crystal, symmetry, case, method, remark, result, measured
Au1 Bi6 Pt1, C2/m, "neutral vacancy on the Au sublattice (V_Au), 32-atom cell", optB88-vdW, -, "near-Fermi-level density of states (DOS, window half-width ≈ 0.4 eV) 0.487 states/eV per atom", -
palmierite-type strontium orthovanadate, -, "Al-for-vanadium substitution (Al_V), 12.5% Al", r2SCAN, -, unit-cell parameter a 5.615 angstrom; lattice parameter c 20.13 angstrom; per-atom volume change ΔV/V_0 0.263 %, -
Ga1 Nb6 Pt1, I4/mmm, -, SG4, -, "near-Fermi-level density of states (DOS, window half-width ≈ 0.2 eV) 0.921 states/eV per atom", -
Cd4 Mg1 S3 Te2, I-4m2, "neutral vacancy on the Cd sublattice (V_Cd) (next to 4 S), 30-atom cell", PBEsol, -, computed largest spacing between adjacent energy levels near the Fermi level 1.201 eV; computed energy of the lowest unoccupied state relative to the highest occupied state 0.000 eV, -
Sc5Se4S, I4/m, "Cl substituting for Se, 1 in 12", r2SCAN, -, energy of substitution 1.04 eV, -
Lu1 O3 Y1, R3c, "neutral Y on the Lu site (Y_Lu), 30-atom cell", HSE06, -, computed largest spacing between adjacent energy levels near the Fermi level 6.055 eV; computed energy of the lowest unoccupied state relative to the highest occupied state 6.055 eV, -
Ag2 Al2 S1 Se3, C2, "(100) surface plane, 10.8 Å film", HSE06, -, avg. NN distance r_NN 2.356 angstrom; z_max − z_min of the slab's atomic positions 11.30 angstrom; minimum interatomic distance 2.238 angstrom, -
MgSc2B6, P6/mmm, "(10-10) surface, 4.7 Å film", r2SCAN, -, work function 4.21 eV, -
Br1 Cl1 I1 Ti1, P21/m, -, N12, doubtful: the cell's symmetry or starting geometry may have kept it from a lower structure, "near-Fermi-level density of states (DOS, window half-width ≈ 0.4 eV) 1.139 states/eV per atom; electron spin polarization in an energy window around E_F 15.11 %; max. atomic spin moment m_s 0.130 Bohr magnetons", -
Ag2 Cu1 S4 Si1, I-4, "In-for-Si substitution (In_Si), 1 in 4", PET-OMat-S (machine-learned potential), -, energy of substitution 1.22 eV, -
Y3Pt, Pnma, "(001) surface, 12.9 Å film", HISS, -, work function 3.46 eV, -
S5 Sc6 Se1, C2/m, "(010) surface plane, 5.5 Å film", SG4, -, work function 2.77 eV, -
In1 Ni3, Pm-3m, "Mn-for-In substitution (Mn_In), 1 in 8", MACE-MPA-0 (machine-learned potential), -, energy of substitution -0.17 eV, -
HfTiNi2SiGe, Cm, -, SevenNet-l3i5 (machine-learned potential), -, G_Hill 44.61 GPa; Young's modulus (Voigt–Reuss–Hill average) 121.8 GPa; maximum zone-centre phonon frequency ω_max of the modelled cell 349.2 1/cm; enthalpy of mixing ΔH_mix from the R3m end members HfTiNi2Si2 and HfTiNi2Ge2 6.667 meV/atom; ν (Hill average) 0.366; polycrystalline longitudinal elastic wave velocity v_l 5.161 km/s, -
Ba1 Ca1 La2 Rh1, P2/m, "Sc-for-Ca substitution (Sc_Ca), 1 in 6", HSE06, -, energy of substitution 0.20 eV, -
rock-salt TiN, Fm-3m, -, PBEsol, -, "near-Fermi-level density of states (DOS, window half-width ≈ 0.4 eV) 0.401 states/eV per atom; G_Hill 198.6 GPa; Young's modulus (Voigt–Reuss–Hill average) 488.2 GPa; c11 634.8 GPa; c12 133.2 GPa; c44 169.8 GPa", "shear modulus = 210 GPa (polycrystal, 298 K), Young's modulus = 340 GPa, C11 = 625 GPa (cubic), C12 = 171 GPa (cubic), C44 = 170 GPa (cubic)"
Al2WO6, P-31m, -, PBEsol, -, c13 169.5 GPa; c33 429.9 GPa; c44 219.1 GPa; ν (Hill average) 0.226; polycrystalline longitudinal elastic wave velocity v_l 8.607 km/s; S-wave velocity of the polycrystalline material 5.119 km/s, -
Au2 Ir1 Zn5, I4/mmm, "(100) surface plane, 8.0 Å film", PBEsol, "doubtful: the cells may differ in a second way, such as a distortion that only some of them made, so their differences needn't come from the stated change", work function 4.25 eV, -
MgTa2S4, Imm2, "N substituting for S (4-fold site), 1 in 20", r2SCAN+SOC, doubtful: it includes the strain energy of another functional's geometry, energy of substitution 0.83 eV, -
Ac1 H1 O1, F-43m, "As-for-O substitution (As_O), 1 in 8", PBEsol, -, total spin moment per cell 0.925 Bohr magnetons; max. atomic spin moment m_s 0.262 Bohr magnetons, -
Al1 Pt5, P-62m, "(10-10) surface plane, 12.4 Å film", HSE06, doubtful: it includes the strain energy of another functional's geometry, surface energy σ 1.94 J m-2, -
Cr1 Mo3, P4/mmm, "Nb-for-Mo substitution (Nb_Mo) (14-fold site), 1 in 24", OFR2, doubtful: it includes the strain energy of another functional's geometry, energy of substitution -0.31 eV, -
Al7 Ca2 Ga1, C222, -, MS-PBEl, -, "near-Fermi-level density of states (DOS, window half-width ≈ 0.4 eV) 0.300 states/eV per atom", -
Ag1 In1 Sn1 Te4, I-4, -, r2SCAN+D3(BJ)-ATM, -, computed largest spacing between adjacent energy levels near the Fermi level 0.973 eV; computed energy of the lowest unoccupied state relative to the highest occupied state 0.973 eV, -
Ir4 Mg1 Sc5, P4/mmm, -, PBEsol, without LO-TO splitting, highest optical phonon frequency at Γ 345 1/cm, -
Sr2PbO4-type cadmium stannate, -, -, evGW0@r2SCAN, -, computed largest spacing between adjacent energy levels near the Fermi level 1.698 eV; computed energy of the lowest unoccupied state relative to the highest occupied state 1.698 eV, -
Co1 Mo1 O6 Te1, -, "neutral vacancy on the Co sublattice (V_Co) in a sheet, 36-atom cell", HISS, not the ground state; doubtful, conduction band minimum below the vacuum level 6.96 eV, -
Fe1 Mn1 Ni4 Pt2, Pmm2, -, r2SCAN+rVV10, -, "near-Fermi-level density of states (DOS, window half-width ≈ 0.4 eV) 0.496 states/eV per atom; electron spin polarization in an energy window around E_F -35.00 %; max. atomic spin moment m_s 3.908 Bohr magnetons", -
C3 Nb2 Si1 V2, P3m1, -, r2SCAN, -, unit-cell parameter a 3.069 angstrom; lattice parameter c 22.30 angstrom, -
Ir2 Mg6 Rh1, -, "(0001)-oriented film, about 8 Å thick (on the ordered crystal's own axes), with In for the outermost Mg", PBEsol+DMFT, -, largest persistent d-electron local moment in the paramagnet 0.039 Bohr magnetons; maximum short-time (τ = 0) d-shell moment 0.932 Bohr magnetons; effective mass enhancement 1.023, -
Ge2 Hf1 Ni4 Si2 Zr2, Immm, -, PET-OMat-S (machine-learned potential), -, E_f -0.79 eV/atom, -
Ga5 Ni1, I4/mcm, -, optB88-vdW, doubtful, "near-Fermi-level density of states (DOS, window half-width ≈ 0.4 eV) 0.266 states/eV per atom", -